DFT results

| crystal | symmetry | theory | formation energy [eV/atom] |
|---|---|---|---|
| Cd2BiAsSe6 | P31m | DFT-PBE | -0.2 |